Computed values

At the DFT-r2SCAN level, a substitutional Pd impurity at the Al site (Pd_Al) in AlN (N↑ − N↓ equivalent to 1 μB at q = -2 and 0 μB at q = -3) (remark: such values missed their lab check) shows a Franck–Condon shift dFC in charge state -2, from the geometry of charge state -3 of 0.76 eV, a dimensionless Huang–Rhys coupling constant S for the defect relaxing in charge state -2 from its charge -3 geometry of 32, an effective vibrational energy ħΩ of the charge -2 state along the -2/-3 configuration coordinate of 19 meV, a Franck–Condon shift dFC in charge state -3, from the geometry of charge state -2 of 0.86 eV, a dimensionless Huang–Rhys coupling constant S for the defect relaxing in charge state -3 from its charge -2 geometry of 33 and an effective vibrational energy ħΩ of the charge -3 state along the -2/-3 configuration coordinate of 21 meV.
According to DD-r2SCAN, Ge on Si's site next to Pt on Si's site in diamond cubic Si [Fd-3m] (net spin 1 μB at charge +1 and 0 μB at charge 0) (remark: the spin is unsure; the pair isn't bound at some charges; such values missed their lab check) has a Franck–Condon shift dFC in charge state +1, from the geometry of charge state 0 of 0.15 eV, a dimensionless Huang–Rhys coupling constant S for the defect relaxing in charge state +1 from its charge 0 geometry of 14, an effective vibrational energy ħΩ of the charge +1 state along the +1/0 configuration coordinate of 10 meV, a Franck–Condon shift dFC in charge state 0, from the geometry of charge state +1 of 0.17 eV, a dimensionless Huang–Rhys coupling constant S for the defect relaxing in charge state 0 from its charge +1 geometry of 11 and an effective vibrational energy ħΩ of the charge 0 state along the +1/0 configuration coordinate of 16 meV.